Calculated properties

crystal, space group, case, theory, remark, result
AgYS2 (100), P2/m, 13.0 Å thick film, r²SCAN+SOC, -, calculated band gap 2.46 eV
Mn5CrTi6, Cmmm, -, r2SCAN, doubtful, formation energy -0.11 eV per atom
Y6SiS5, C2/m, -, TM, doubtful: it includes the strain energy of another functional's geometry, formation energy -2.00 eV per atom
Sr5CaSn10, Amm2, -, r2SCAN, -, density of states within about 0.4 eV of the Fermi level 0.378 states/eV per atom; shear modulus (Hill average) 21.03 GPa; Young's modulus (Hill average) 52.91 GPa; energy of mixing from Sr3Sn5 and Ca3Sn5 in the Cmcm structure 0.784 meV/atom; Poisson's ratio (Hill average) 0.258; longitudinal speed of sound in a polycrystal 3.407 km/s
Ni4Pd3Co (100), I4/mmm, 3.7 Å thick film, PBEsol, -, density of states within about 0.2 eV of the Fermi level 1.508 states/eV per atom; spin polarisation near the Fermi level -79.06 %; largest spin moment on one atom 2.048 μB
Ni4PtMo, F-43m, "cobalt at the nickel position, 1 out of 16", r2SCAN, -, density of states within about 0.4 eV of the Fermi level 0.944 states/eV per atom
TaGaSrO5, C2/c, -, r2SCAN, -, calculated band gap 4.17 eV
TaYN2O, Pmc21, -, SevenNet-0 (machine-learned potential), -, volume 12.6 Å³ per atom
Sn4CuPd2, R-3m, -, PET-OMAD-S (machine-learned potential), -, bulk modulus 92 GPa
Mg2Ca7N6, C2/m, "phosphorus at the nitrogen position (5-fold site), 1 out of 12", r2SCAN, -, calculated widest gap near the Fermi level 1.659 eV; calculated gap between filled and empty levels 1.659 eV
NbTaFeS6, P1, -, HSE06+D3, -, density 5.288 g/cm³; mean distance to the nearest neighbour 2.328 Å; lattice constant a 5.535 Å; lattice constant b 5.535 Å; lattice constant c 6.445 Å; mean distance from Ta to its 6 nearest neighbours 2.418 Å
Fr2RbNbTe4, I-42m, "(100) surface, 18.4 Å film", BEEF-vdW, "doubtful: the cells may differ in a second way, such as a distortion that only some of them made, so their differences needn't come from the stated change", calculated band gap 1.18 eV
In6Al2P5As3, P1, "neutral In vacancy (site 2 of 6), 32-atom cell", AM05, "doubtful: the moment doesn't fit the electron count, so bands are partly filled on this k-mesh", net spin moment of the cell 1.113 μB; largest spin moment on one atom 0.144 μB
Sn4Ni2PtPd, P4mm, -, PBEsol, -, density of states within about 0.4 eV of the Fermi level 0.376 states/eV per atom; energy of mixing from PdNiSn2 and PtNiSn2 in the P4mm structure 0.120 meV/atom
Ag8Sc (110), I4/mmm, 12.2 Å thick film, PET-OMat-S (machine-learned potential), -, surface energy 0.74 J/m²
VW7Mo4Pd4, I4mm, -, PBEsol, -, elastic Debye temperature 350.9 K